amorphous InGaZnO4 cooled from the melt at 270 K/ps, O atom (bonded to 3 In; 2.91 Å from the defect) at an O vacancy (charge 0; the missing O was bonded to 2 In, 1 Ga and 1 Zn; nearest metals Ga at 1.6 Å, In at 1.9 Å, Zn at 2.0 Å, In at 2.3 Å and In at 3.6 Å) by LAK on r²SCAN geometries (remark: such values missed their lab check; a learned potential made the glass) -> C_Q (e²qQ/h) of ¹⁷O 3.57 MHz